Simulation summary

revPBE0 run on ordered Cs2AgP0.5As0.5 in Amm2, +1.6% biaxial strain in the (100) plane finished: calculated band gap = 2.42 eV